DFT results

| compound | space group | case | method | electron affinity χ [eV] |
|---|---|---|---|---|
| Ba₂P₂Si | P2₁/c, no. 14 | (011) slab, outermost layer Ba, subsurface BaP, from the bulk band edges | r2SCAN+rVV10 | 1.58 |
| thallium fluoride (TlF₃) | Pnma, no. 62 | (010) slab, outermost layer F, subsurface TlF, from the bulk band edges | HSE | 7.96 |
| delta-GeS₂ | - | (101) slab, outermost layer S, subsurface S and Ge, from the bulk band edges | r2SCAN+rVV10 | 4.03 |
| vacancy-ordered double perovskite Br₆Cs₂Te | Fm3̄m, no. 225 | (331) slab, outermost layer 2 Br (out of CsBr₃), subsurface CsBr (out of CsBr₃) and Te, from the bulk band edges | HSE | 4.11 |